First-principles data

Crystal	Space group	System	Functional	Remark	Result
polar orthorhombic HfO2	Pca2_1, orthorhombic	Al substitutional on Hf	HSE	the host may rearrange around Al_Hf(+1)	total magnetic moment in charge state +1 2 Bohr magnetons
cubic diamond (C)	-	S–vacancy pair	HSE	-	total magnetic moment in charge state 0 0 Bohr magnetons; total magnetic moment in charge state -1 1 Bohr magnetons; total magnetic moment in charge state -2 0 Bohr magnetons
monoclinic O2Zr	P2_1/c, monoclinic	Cl substitutional on O adjacent to a Ta substitutional on Zr	HSE	-	total magnetic moment in charge state +4 0 Bohr magnetons; total magnetic moment in charge state +2 0 Bohr magnetons; total magnetic moment in charge state +1 1 Bohr magnetons; total magnetic moment in charge state 0 2 Bohr magnetons; total magnetic moment in charge state -2 0 Bohr magnetons
sapphire (Al2O3)	-	C substitutional on Al adjacent to a C substitutional on Al	HSE	-	total magnetic moment in charge state +4 2 Bohr magnetons; total magnetic moment in charge state +3 1 Bohr magnetons; total magnetic moment in charge state +2 0 Bohr magnetons; total magnetic moment in charge state -2 0 Bohr magnetons
Si	-	substitutional Zn adjacent to H in an interstitial position	HSE	-	total magnetic moment in charge state 0 1 Bohr magnetons; total magnetic moment in charge state -1 0 Bohr magnetons
4H-CSi	P6_3mc, hexagonal	Al substitutional on Si adjacent to a C vacancy	HSE	another spin is within 0.1 eV	total magnetic moment in charge state -1 0 Bohr magnetons
monoclinic Ga2O3	-	Hf substitutional on Ga adjacent to a Si substitutional on Ga	HSE	-	total magnetic moment in charge state +2 0 Bohr magnetons
quartz (O2Si)	P3_221, trigonal	B substitutional on Si adjacent to an O vacancy	HSE	-	total magnetic moment in charge state +1 0 Bohr magnetons; total magnetic moment in charge state 0 1 Bohr magnetons; total magnetic moment in charge state -1 0 Bohr magnetons
wurtzite GaN	P63mc	Al on Ga's site next to B on Ga's site	HSE	-	total magnetic moment in charge state +1 1 Bohr magnetons; total magnetic moment in charge state 0 0 Bohr magnetons
HfO4Zr	Pc, monoclinic	Al substitutional on Hf adjacent to a Ta substitutional on Hf, compositionally ordered alloy	HSE	some electrons of Al_Hf–Ta_Hf(-5) may be the host's own; Al_Hf–Ta_Hf(-5) may not be converged	total magnetic moment in charge state -5 1 Bohr magnetons